DFT results

monoclinic HfO$_2$ [P2$_1$/c], Cu in an interstitial position next to Mg at the Hf position, charge +2, spin 1/2, about C1 symmetry, nucleus: O with 1 Cu at 1.81 Å, 2 Hf at 2.17 to 2.27 Å and 1 Mg at 2.23 Å, 2.71 Å from the atom with the most spin
functional: r²SCAN on HSE06 geometries
remark: in a test radical the isotropic part was over 25% off the all-electron value
isotropic ¹⁷O hyperfine coupling a: -18.5 MHz
axial ¹⁷O hyperfine coupling b (A∥ = a + 2b): -10.9 MHz

m-ZrO$_2$, N at the O position next to Al at the Zr position, charge -1, spin 1/2, on the O site with 3 Zr at a mean 2.09 Å, about C1 symmetry, nucleus: O with 3 Zr at 2.04 to 2.17 Å, 2.98 Å from the atom with the most spin
functional: PBEsol on HSE06 geometries
remark: this charge is never the stable one
isotropic ¹⁷O hyperfine coupling a: -3.92 MHz
axial ¹⁷O hyperfine coupling b (A∥ = a + 2b): -4.50 MHz
quadrupole coupling eQVzz/h of ¹⁷O: -0.60 MHz
net spin on the atom (in its Voronoi cell): 0.029 electrons

alpha-Al$_2$O$_3$ [R$\bar{3}$c], Al vacancy next to Ga at the Al position, charge 0, spin 3/2, about C1 symmetry, nucleus: O with 3 Al at 1.85 to 2.06 Å and 1 Ga at 2.05 Å, 2.34 Å from the atom with the most spin
functional: PBEsol on HSE06 geometries
remark: a state with opposed spins is lower; the ground state is unsure
isotropic ¹⁷O hyperfine coupling a: -7.57 MHz
axial ¹⁷O hyperfine coupling b (A∥ = a + 2b): -8.35 MHz
quadrupole coupling eQVzz/h of ¹⁷O: 3.27 MHz
net spin on the atom (in its Voronoi cell): 0.154 electrons

ordered Hf$_{0.5}$Zr$_{0.5}$O$_2$ [Pc], Ta at the Hf position next to Ga at the Hf position, polar orthorhombic phase, Hf and Zr in alternate (001) planes, charge -1, spin 1/2, about C1 symmetry, nucleus: O with 1 Ta at 2.04 Å, 1 Zr at 2.13 Å and 1 Hf at 2.15 Å, 2.04 Å from the atom with the most spin
functional: HSE
isotropic ¹⁷O hyperfine coupling a: 4.12 MHz
axial ¹⁷O hyperfine coupling b (A∥ = a + 2b): -3.73 MHz
quadrupole coupling eQVzz/h of ¹⁷O: 2.57 MHz
field-gradient asymmetry η: 0.12
net spin on the atom (in its Voronoi cell): 0.043 electrons
net s spin on the atom (in its PAW sphere): -0.001 electrons